First-principles data

Vac_Ge^{0} in Ge2LaRhZn (#119) (25 atoms per supercell, pure elements as reference) was studied in GGA-PBEsol, where its E_form equals 1.61 eV.
Within HSE, Ga_Zr^{0} in GaNbZr (#129) (24 atoms per supercell, pure elements as reference) (remark: doubtful: it includes the strain energy of another functional's geometry) is found to have an E_form of 1.81 eV.
A neutral Mo interstitial in Mo2Ge3 (C2/m) (30-atom cell, Mo-rich) was studied in HSE (remark: doubtful: it includes the strain energy of another functional's geometry), where its E_form equals 0.26 eV.
O_i^{0} in CdO6TeTi (#149) (27 atoms per supercell, pure elements as reference) was studied in HSE (remark: doubtful: it includes the strain energy of another functional's geometry), where its E_form equals 2.13 eV.
Within r2SCAN+rVV10, a neutral Cs vacancy in Cs2ZrCl4Br2 (C2/m) (36-atom cell, from the pure elements) is found to have an E_form of 6.10 eV.
Within SevenNet-l3i5+D3(BJ) (machine-learned potential), F_i^{0} in ordered Cd0.375Hg0.125Zn0.5S (#6) (32 atoms per supercell, pure elements as reference) is found to have an E_form of -1.97 eV.
Within PET-OMat-S (machine-learned potential), Vac_Zn^{0} in Pd2Pt5Zn (#12) (32 atoms per supercell, pure elements as reference) is found to have an E_form of 1.92 eV.
Within r2SCAN+SOC, B_i^{0} in Cu2Ga7Y3 (#166) (48 atoms per supercell, pure elements as reference) (remark: doubtful: it includes the strain energy of another functional's geometry) is found to have an E_form of 2.16 eV.